Formula & Case & Theory & Remark & Result \\
\hline
bare tetragonal SrTiO3(001), SrO-ended & ordered monolayer of the carboxylic acid C5H10O2 (R-COOH → RCOO* + H*, R = butyl, H* on a surface anion) & rev-vdW-DF2 & not checked against measurements; a small difference, which magnifies errors & reaction energy per added molecule (on going from 3.30 to 4.95 per nm², negative if favourable) -1.7 eV \\
bare rutile TiO2(110) & ordered monolayer of the thiol C11H25NS (R-SH → RS* + H*, R = 11-aminoundecyl, H* on a surface anion) & r²SCAN+rVV10 on rev-vdW-DF2 geometries & not checked against measurements; sensitive to the slab's thickness; a small difference, which magnifies errors; at one density or more, protons moved, so the layer isn't quite the equation's product & reaction energy per added molecule (on going from 2.61 to 3.49 per nm², negative if favourable) -1.8 eV \\